Ga2SiTe (space group I-42d), -2% uniaxial strain along [001] by r2SCAN (remark: doubtful) -> static dielectric constant ε_0 15